DFT results

Compound; Symmetry; System; Functional; Calculated band gap [eV]; lab value
Ca2TaNO3; Cmcm; -; DD-r2SCANH; 2.65; -
In2BP3; I-4m2; -; HSE; 1.07; -
AgMnInTe3; P1, #1; -3% (100) biaxial strain; WC; 0.39; -
Co2IrZn; P4/mmm, #123; -; r²SCAN; 0.00; -
ScGaCO; P63mc, #186; same cell size and shape as ScAlCO; r²SCAN; 1.55; -
α-MoB; -; [110], [001] shear strain component = +1.5%; r2SCAN+SOC; 0.00; unstrained MoB (α, I41/amd): band gap 0 eV (metallic, no gap)
In3Al2NAs4; R3m; -; GGA-PBEsol; 0.00; -
ZrScRh10; C2/m; -; PBEsol+DMFT; 0.00; -